Calculated properties

the first intermediate on the HF2⁻ route, with NH4⁺, for aqueous cleavage of the Si–Ge bond of SiH(OH)2–GeH3 (cluster model of SiGe) (3 further explicit waters, etchant at 1 mol/L, its parts already together, associative path; at this point: adduct) was studied in B3LYP-D4/C-PCM, where its Si-Ge distance (bond to the leaving group) equals 2.407 Å, its Si-F distance (new bond) equals 1.795 Å and its angle between the new bond and the bond to the leaving group equals 90 degrees.